First-principles data

Within DFT (PBEsol), SnWO5 (Cm) is found to have a CBM effective mass of 1.65 m_e.